{"formula": "hexagonal ordered In0.5Ga0.5S0.5Se0.5", "sg": "P6_3mc, no. 186", "xc": "rVV10", "theoretical band gap [eV]": 0.25}
{"formula": "monoclinic Ag2SiSe3", "sg": "P2_1/c, no. 14", "case": "-2.4% uniaxial strain along [010]", "xc": "HSE06", "theoretical band gap [eV]": 1.73}
{"formula": "Ca2Ga3Al", "sg": "Cm", "xc": "r2SCAN+D3(BJ)", "theoretical band gap [eV]": 0.00}
{"formula": "triclinic ordered In0.5Ga1.5S2Te", "sg": "P1, no. 1", "xc": "r²SCAN", "theoretical band gap [eV]": 1.95}
{"formula": "tetragonal AuInAg2", "sg": "P4mm, no. 99", "case": "on the lattice of AuInSn2", "xc": "HISS+SOC", "remark": "doubtful: it relaxed to a cell whose proportions differ from the given one's by over 8%", "theoretical band gap [eV]": 0.00}
{"formula": "trigonal AlB5N6", "sg": "P3m1, no. 156", "case": "+2.25% biaxial strain in the (0001) plane", "xc": "optB86b-vdW", "theoretical band gap [eV]": 3.90}
{"formula": "cubic CaMg7Se8", "sg": "F-43m, no. 216", "xc": "PBEsol", "theoretical band gap [eV]": 2.48}
{"formula": "Ag7Cu", "sg": "Fm-3m", "xc": "PBEsol", "theoretical band gap [eV]": 0.00}
{"formula": "monoclinic ordered V5In0.5Ga0.5", "sg": "C2/m, no. 12", "case": "+1% biaxial strain in the (100) plane", "xc": "HSE06", "theoretical band gap [eV]": 0.00}
{"formula": "cubic IrRhIn2", "sg": "Fm-3m, no. 225", "xc": "M06-SX", "theoretical band gap [eV]": 0.00}
{"formula": "orthorhombic Ga2AlP2Bi", "sg": "Imm2, no. 44", "case": "on the lattice of Ga2AlP2Sb", "xc": "PBEsol+D3(BJ)", "theoretical band gap [eV]": 0.19}
{"formula": "orthorhombic MoPt2", "sg": "Immm, no. 71", "case": "-0.5% uniaxial strain along [100]", "xc": "HSE06", "theoretical band gap [eV]": 0.00}
{"formula": "trigonal ordered Mg0.5Zn0.5S0.75Te0.25", "sg": "P3m1, no. 156", "xc": "evGW0@r2SCAN", "theoretical band gap [eV]": 1.86}
{"formula": "triclinic NaInP2Se3S3", "sg": "P1, no. 1", "case": "on the lattice of NaAlP2Se3S3", "xc": "rVV10", "theoretical band gap [eV]": 1.21}
{"formula": "monoclinic ZnAsS3", "sg": "C2/m, no. 12", "case": "+1% biaxial strain in the (001) plane", "xc": "PBEsol+D3(BJ)", "theoretical band gap [eV]": 1.25}
{"formula": "zinc blende AlN", "xc": "GW (G0W0 from HSE06)", "theoretical band gap [eV]": 5.35, "experiment": "band gap 5.34 eV (zinc blende, indirect)"}
{"formula": "tetragonal Ca4PSbO", "sg": "I4mm, no. 107", "xc": "DD-r2SCANH", "theoretical band gap [eV]": 2.13}
{"formula": "rhombohedral Cs", "sg": "R-3m, no. 166", "xc": "HSE06", "theoretical band gap [eV]": 0.00, "experiment": "Cs (phase not stated): band gap 0 eV (metallic, no gap)"}
{"formula": "hexagonal SrPt2Au3", "sg": "P6/mmm, no. 191", "xc": "HSE06", "theoretical band gap [eV]": 0.00}
{"formula": "K2NaP", "sg": "F-43m", "xc": "PBE0-1/3", "theoretical band gap [eV]": 2.79}
{"formula": "zircon-type YVO4", "xc": "HSE06", "theoretical band gap [eV]": 4.42, "experiment": "band gap 3.8 eV"}
{"formula": "rhombohedral Pb3SnSe4", "sg": "R-3m, no. 166", "xc": "r²SCAN", "theoretical band gap [eV]": 0.36}
{"formula": "cubic SiF4", "sg": "I-43m, no. 217", "case": "at 2 GPa", "xc": "LDA", "theoretical band gap [eV]": 7.43}
{"formula": "orthorhombic TiNiGe", "sg": "Pnma, no. 62", "xc": "PBEsol+DMFT", "theoretical band gap [eV]": 0.00}
{"formula": "orthorhombic Sr2MgP2", "sg": "Cmc2_1, no. 36", "xc": "evGW@r2SCAN", "theoretical band gap [eV]": 2.32}
{"formula": "hexagonal Mo4SnPN2", "sg": "P-6m2, no. 187", "case": "on the lattice of Ti4SnPN2", "xc": "HSE06", "theoretical band gap [eV]": 0.00}
{"formula": "tetragonal ordered Mg0.5Zn0.5S0.5Se0.5", "sg": "P-4m2, no. 115", "case": "+3% biaxial strain in the (001) plane, other dimensions held", "xc": "r²SCAN", "theoretical band gap [eV]": 2.49}
{"formula": "tetragonal ordered MgSe0.5Te0.5", "sg": "I-42d, no. 122", "xc": "rSCAN", "theoretical band gap [eV]": 2.96}
{"formula": "tetragonal ZrV4Mo3", "sg": "P4/mmm, no. 123", "xc": "HSE06", "theoretical band gap [eV]": 0.00}
{"formula": "monoclinic BeZn2Te3", "sg": "Cc, no. 9", "xc": "HSE06", "theoretical band gap [eV]": 2.83}
{"formula": "orthorhombic Sr2CdSi", "sg": "Amm2, no. 38", "case": "on the lattice of Sr2InSi", "xc": "MS2", "theoretical band gap [eV]": 0.00}
{"formula": "ScGaAl2N4", "sg": "P3m1", "case": "+1% uniaxial strain along [0001]", "xc": "TASK", "theoretical band gap [eV]": 3.85}